First-principles data

At the ωB97M-V/SMD//B3LYP-D4 level, Si-Si bond cleavage in Si(SiH$_3$)F$_2$-SiH$_3$ (a cluster model of silicon) by HF$_2$⁻ in aqueous solution (4 additional explicit water molecules, 1 M etchant, associative mechanism) (remark: this method missed its lab check; no saddle was found, so a constrained structure stands in for it) shows an electronic energy of the first transition state (Si-F bond formation) relative to the separated reactants of -21.8 kJ mol⁻¹.
At the ωB97M-V/SMD//B3LYP-D4 level, the acetic-acid-mediated cleavage of the Si-N bond of SiF$_3$-N(SiH$_3$)$_2$ in water (cluster model of silicon nitride) (3 additional explicit water molecules, 1 M etchant, associative mechanism) (remark: this method missed its lab check; no saddle was found, so a constrained structure stands in for it) shows an electronic energy of the first transition state (Si-O bond formation) relative to the separated reactants of -29.8 kJ mol⁻¹.
At the ωB97M-V/SMD//B3LYP-D4 level, the aqueous cleavage of the Ga-N bond of Ga(OH)2(H2O)-NHGa(OH)2(H2O) (a cluster model of GaN) by NH2OH (by its O) (3 further explicit waters, etchant at 1 mol/L, a path on which the metal first binds the new group) (remark: this method missed its lab check; includes the metal's uptake of water; the metal may hold too few waters; forms with a further bridge, which can be much lower, were left out) shows an electronic energy of the first transition state (Ga-O bond formation) relative to the separated reactants of -62.7 kJ mol⁻¹.
At the ωB97M-V/SMD//B3LYP-D4 level, Si–N bond cleavage in SiF$_3$-NHBH$_2$ (a cluster model of SiBN) by HF$_2$⁻ in aqueous solution (3 additional explicit water molecules, 1 M etchant, associative mechanism) (remark: this method missed its lab check; no saddle was found, so a constrained structure stands in for it) shows an electronic energy of the first transition state (Si-F bond formation) relative to the separated reactants of -28.8 kJ mol⁻¹.
According to ωB97M-V/SMD//B3LYP-D4, the aqueous oxidation of the In-Sb bond of InCl2(H2O)-SbH2 (a cluster model of InSb) by Br2 (3 further explicit waters, etchant at 1 mol/L, multistep oxidation) (remark: this method missed its lab check; no saddle was found, so a constrained structure stands in for it; includes the metal's uptake of water; the metal may hold too few waters) has an electronic energy of the first transition state relative to the separated reactants (Sb-Br forms and Br-Br breaks) of -45.4 kJ/mol.
According to ωB97M-V/SMD//B3LYP-D4, the aqueous cleavage of the Ge-N bond of GeF3-NHGe(OH)3 (a cluster model of the oxidised surface of a nitride of Ge) by F⁻ (3 further explicit waters, etchant at 1 mol/L, associative path) (remark: this method missed its lab check) has an electronic energy of the first transition state (Ge-F bond formation) relative to the separated reactants of -56.7 kJ mol⁻¹, a relative electronic energy of the first intermediate (adduct, separated reactants = 0) of -141.0 kJ mol⁻¹, an electronic energy of the second transition state (formation of the Ge–O bond) with respect to the isolated reactants of -118.9 kJ mol⁻¹, an electronic energy ΔE of intermediate 2 (adduct) referenced to the free reactants of -143.1 kJ mol⁻¹, a ΔE‡ of TS3 for 3 H transfers, measured from the separated reactants of -113.6 kJ mol⁻¹ and a third-intermediate (adduct) electronic energy relative to the reactants at infinite separation of -193.7 kJ mol⁻¹.
According to ωB97M-V/SMD//B3LYP-D4, Si–H bond scission by HF$_2$⁻(aq) in the Si(OSiH$_3$)(SiH$_3$)$_2$–H cluster representing the native oxide of Si (3 additional explicit water molecules, 1 M etchant, associative mechanism) (remark: this method missed its lab check; no saddle was found, so a constrained structure stands in for it) has an electronic energy of the first transition state (Si-F bond formation) relative to the separated reactants of -26.4 kJ mol⁻¹.
According to ωB97M-V/SMD//B3LYP-D4, Ga–P bond oxidation in GaCl$_2$(H$_2$O)-PH$_2$ (GaP cluster model) by aqueous H$_2$O$_2$ (3 additional explicit water molecules, 1 M etchant, stepwise oxidation) (remark: this method missed its lab check; includes the metal's uptake of water; the metal may hold too few waters) has a ΔE$_{TS1}$ for H transfer vs. separated reactants of 15.9 kJ mol⁻¹, an electronic energy of the first intermediate relative to the separated reactants (with the bond whole and no new group other than water on the metal) of -38.1 kJ/mol, an electronic energy of the second transition state relative to the separated reactants (Ga-O forms and 3 H transfers) of 22.0 kJ/mol and a ΔE$_{el}$ of INT2 vs. separated reactants (scissile bond intact, new non-aqua ligand on the metal) of -31.4 kJ mol⁻¹.
At the ωB97M-V/SMD//B3LYP-D4 level, the aqueous cleavage of the Si-Br bond of Si(SiH3)3-Br (a cluster model of silicon after a halogen's etch) by F⁻ (6 further explicit waters, etchant at 1 mol/L, associative path) (remark: this method missed its lab check; no saddle was found, so a constrained structure stands in for it) shows an electronic energy of the first transition state (Si-F bond formation) relative to the separated reactants of -33.3 kJ mol⁻¹ and a relative electronic energy of TS2 (Si-Br scission, separated reactants as zero) of -95.0 kJ mol⁻¹.
According to ωB97M-V/SMD//B3LYP-D4, Cd–Se bond oxidation in Cd(OH)(H$_2$O)$_2$-SeH (CdSe cluster model) by aqueous Br$_2$ (3 additional explicit water molecules, 1 M etchant, stepwise oxidation) (remark: this method missed its lab check; no saddle was found, so a constrained structure stands in for it; includes the metal's uptake of water; the metal may hold too few waters) has an electronic energy of the first transition state (Se-Br bond formation) relative to the separated reactants of -67.9 kJ mol⁻¹, a ΔE‡_elec (separated reactants → TS2, Br–Br bond rupture) of -130.9 kJ mol⁻¹ and an electronic energy of TS3 (Se–Br bond formation) relative to separated reactants of -159.5 kJ mol⁻¹.
At the ωB97M-V/SMD//B3LYP-D4 level, the aqueous cleavage of the Si-C bond of SiF3-CH2F (a cluster model of a low-k film, as made or after a plasma) by OH⁻ (3 further explicit waters, etchant at 1 mol/L, associative path) (remark: this method missed its lab check; no saddle was found, so a constrained structure stands in for it) shows an electronic energy of TS1 (Si–O bond formation and H transfer) relative to the separated reactants of -22.3 kJ mol⁻¹.
At the ωB97M-V/SMD//B3LYP-D4 level, Ga–P bond oxidation in Ga(OH)$_2$(H$_2$O)-PH$_2$ (GaP cluster model) by aqueous Cl$_2$ (3 additional explicit water molecules, 1 M etchant, stepwise oxidation) (remark: this method missed its lab check; no saddle was found, so a constrained structure stands in for it; includes the metal's uptake of water; the metal may hold too few waters) shows an electronic energy of the first transition state relative to the separated reactants (P-Cl forms and Cl-Cl breaks) of -62.0 kJ/mol.
According to ωB97M-V/SMD//B3LYP-D4, Si nitride Si-N bond cleavage by OH⁻ (SiF$_3$-N(SiH$_3$)$_2$ cluster, aqueous phase) (6 additional explicit water molecules, 1 M etchant, associative mechanism) (remark: this method missed its lab check; no saddle was found, so a constrained structure stands in for it) has a relative electronic energy of TS1 (Si–O formation and 2 H transfers, separated reactants taken as zero) of -14.6 kJ mol⁻¹.
According to ωB97M-V/SMD//B3LYP-D4, the aqueous cleavage of the Ge-O bond of Ge(GeH3)3-OH (a cluster model of germanium) by OH⁻ (3 additional explicit water molecules, 1 M etchant, associative mechanism) (remark: this method missed its lab check; no saddle was found, so a constrained structure stands in for it) has an electronic energy of the first transition state (Ge-O bond formation) relative to the separated reactants of -28.9 kJ mol⁻¹.
According to ωB97M-V/SMD//B3LYP-D4, Si–O bond cleavage in Si(OH)F$_2$-OSiH$_3$ (a cluster model of SiO$_2$) by H$_3$PO$_4$ together with H$_3$O⁺ in aqueous solution (reactants plus 3 explicit H2O, preformed etchant complex conc. 1 M, associative mechanism) (remark: this method missed its lab check) has an electronic energy of the first transition state (Si-O bond formation) relative to the separated reactants of -36.1 kJ mol⁻¹, an electronic energy ΔE of the second TS (transfer of H) measured from the separated reactants of -17.6 kJ mol⁻¹, an electronic energy ΔE of intermediate 2 (adduct) referenced to the free reactants of -19.7 kJ mol⁻¹ and a TS3 electronic energy (Si-O bond breaks, vs. free reactants) of -13.4 kJ mol⁻¹.